Computed values

Calculations on SbOBr in P4/nmm (+4.5% equibiaxial strain in (001), other strain components zero) with HSE12 yield a mean electron mass of 0.35 m_e.

Calculations on C$_{8}$H$_{10}$P$_{2}$ in P2$_{1}$/c (at 4 GPa) with HSE06+D3(BJ) (remark: doubtful) yield a mean electron mass of 1.54 m_e.

With r2SCAN+rVV10, we obtain for PbBiSbTe$_{4}$ in P2$_{1}$/m a mean electron mass of 0.14 m_e.

With GLLB-SC, we obtain for cesium thallium aluminum chloride (Cs$_{2}$TlAlCl$_{6}$) in Fm$\bar{3}$m (ε$_{biax}$ = +1.5% in the (111) plane) (remark: doubtful) a mean electron mass of 0.51 m_e.

Calculations on C$_{10}$H$_{6}$Cl$_{2}$N$_{2}$S$_{2}$ in P$\bar{1}$ (at 1 GPa) with optB88-vdW yield a mean electron mass of 0.86 m_e.

With DFT (PBEsol), we obtain for BiSbTe$_{2}$O$_{7}$ in C2/c (remark: doubtful) a mean electron mass of 0.68 m_e.

Calculations on indium aluminum nitride (In$_{2}$AlN$_{3}$) in P3m1 (uniaxial ε_[0001] = +1.5%, ε$_{⊥}$ = 0) with r2SCAN meta-GGA yield a mean electron mass of 0.10 m_e.

With DFT (PBEsol), we obtain for indium scandium gallium nitride (In$_{2}$Sc$_{3}$GaN$_{6}$) in Pm a mean electron mass of 0.27 m_e.

With r2SCAN+D3(BJ), we obtain for C$_{2}$H$_{4}$N$_{4}$ in P2$_{1}$/c (at 0.5 GPa) a mean electron mass of 1.23 m_e.

Calculations on CI3F in Pnma (at 1.5 GPa) with DFT-LDA (remark: doubtful) yield a mean electron mass of 1.57 m_e.

Calculations on rubidium lithium aluminum hydride (Rb$_{2}$LiAlH$_{6}$) in Fm$\bar{3}$m with TASK yield a mean electron mass of 0.48 m_e.

With r2SCAN+D3(BJ), we obtain for BI3 in P63/m (remark: doubtful: two programs disagree under rev-vdW-DF2) a mean electron mass of 1.64 m_e.

Calculations on CaB2F8 in P-3m1 with DFT-LDA yield a mean electron mass of 1.02 m_e.

Calculations on GaNF in C2/m with DFT-LDA yield a mean electron mass of 1.19 m_e.

Calculations on Mg$_{3}$ZnSe$_{2}$Te$_{2}$ in Pmm2 with DFT (PBEsol) yield a mean electron mass of 0.17 m_e.

Calculations on barium cadmium oxide (Ba$_{4}$CdO$_{5}$) in I4/m (constrained to the Ba$_{4}$SrO$_{5}$ lattice) with rSCAN yield a mean electron mass of 0.41 m_e.

With TASK, we obtain for Sr$_{2}$CdZnO$_{2}$S$_{2}$ in P3m1 a mean electron mass of 0.33 m_e.

With HSE06 hybrid DFT, we obtain for strontium calcium copper oxide (SrCaCu$_{4}$O$_{4}$) in I$\bar{4}$m2 (shear strain of +2.25% between the [100] and [001] directions) (remark: doubtful: the cells may differ in a second way, such as a distortion that only some of them made, so their differences needn't come from the stated change) a mean electron mass of 0.36 m_e.

Calculations on Cs2Au2HfSe4 in C222 (on the lattice of Cs2Ag2HfSe4) with DFT-LDA yield a mean electron mass of 0.22 m_e.

Calculations on CaB$_{2}$Se$_{4}$ in I4/m (constrained to the CaB$_{2}$S$_{4}$ lattice) with MS2 yield a mean electron mass of 0.71 m_e.

Calculations on C$_{16}$H$_{14}$IN$_{3}$S$_{2}$ in P1 (at 6 GPa) with r2SCAN+D3(BJ) yield a mean electron mass of 2.10 m_e.

With DFT-LDA, we obtain for Na$_{2}$H$_{4}$InO$_{4}$Br in P4/nmm a mean electron mass of 0.41 m_e.

Calculations on Ca$_{2}$InSbO$_{6}$ in R3 with DFT (PBEsol) yield a mean electron mass of 0.41 m_e.

Calculations on CHI$_{3}$ in P6$_{3}$ (at 8 GPa) with HSE06+D3 yield a mean electron mass of 0.41 m_e.

With MS0, we obtain for In3GaAl2P6 in C222 (remark: doubtful) a mean electron mass of 0.19 m_e.

With HSE06 hybrid DFT, we obtain for barium strontium vanadium oxide (Ba$_{2}$SrV$_{2}$O$_{8}$) in R$\bar{3}$m a mean electron mass of 1.71 m_e.

Calculations on Si$_{6}$H$_{18}$F$_{2}$N$_{2}$Pd in C2/m with rVV10 yield a mean electron mass of 1.43 m_e.

Calculations on PbBrCl in Cmmm (constrained to the CaBrCl lattice) with GLLB-SC yield a mean electron mass of 0.31 m_e.

Calculations on kyanite (Al$_{2}$SiO$_{5}$) (-2.4% [100] uniaxial strain) with r2SCAN+D4 yield a mean electron mass of 0.42 m_e.

With HSE06 hybrid DFT, we obtain for WMoO6 in R3m (-0.5% biaxial strain in the (0001) plane) a mean electron mass of 0.81 m_e.

Calculations on ScBr$_{2}$I in C2/m with vdW-DF (remark: doubtful) yield a mean electron mass of 1.62 m_e.

Experimentally, Kr (solid, Fm-3m) at ambient pressure has an electron mass of 0.5 m_e (from Wannier series of methyl iodide impurity, impurity absorption spectra). Calculations on Kr in Fm$\bar{3}$m (at 1 GPa) with MS0 yield a mean electron mass of 0.46 m_e.